Calculated properties

Compound & Method & Energy relative to the starting structure [eV] \\
\hline
Si: the Si(001) surface with 2 Ge, 1 Sb and 1 Si added, structure 5fcd54 & PBEsol & -0.21 \\